First-principles data

DFT-r2SCAN run on rutile GeO₂ (P4₂/mnm), C_O center, net charge: -1, unpaired electrons: 1 finished: nearest-neighbor C–Ge distance (3 Ge atoms) = 1.89 angstrom, force constant k of the C–Ge stretch (3 nearest Ge atoms) = 17.6 eV/Å²